crystal, symmetry, case, theory, result
MgCd3S4, P3m1, [0001] axis strained uniaxially by +3%, DFT (PBEsol), "lowest q = 0 optical phonon frequency ν_opt (minus sign if imaginary) 35.39 1/cm; relative permittivity εr (electronic contribution, averaged over directions) 5.641; long-wavelength refractive index n∞ averaged over polarisation directions 2.375"
PtAl4Ga, P4/mmm, -, HSE12s, lowest q = 0 optical phonon frequency ν_opt (minus sign if imaginary) 112.8 1/cm
MgNa2SnSSe3, Cm, on the lattice of MgAg2SnSSe3, r2SCAN meta-GGA, lowest q = 0 optical phonon frequency ν_opt (minus sign if imaginary) 43.63 1/cm
Ru2Al3, I4/mmm, -, PET-MAD-S 1.6 (machine-learned potential), lowest q = 0 optical phonon frequency ν_opt (minus sign if imaginary) 153.2 1/cm
WMn2Ga, Fm-3m, -, HSE06 hybrid DFT, lowest q = 0 optical phonon frequency ν_opt (minus sign if imaginary) 148.6 1/cm
In4GaAs4Sb, R3m, -, r2SCAN meta-GGA, lowest q = 0 optical phonon frequency ν_opt (minus sign if imaginary) 29.09 1/cm
Ba4MgSe5, R-3m, -, DFT (PBEsol), "lowest q = 0 optical phonon frequency ν_opt (minus sign if imaginary) 39.95 1/cm; relative permittivity εr (electronic contribution, averaged over directions) 5.991; long-wavelength refractive index n∞ averaged over polarisation directions 2.448; birefringence (ne − no) 0.004"
CaAgSeI, R-3m, -, DFT-LDA, lowest q = 0 optical phonon frequency ν_opt (minus sign if imaginary) 29.75 1/cm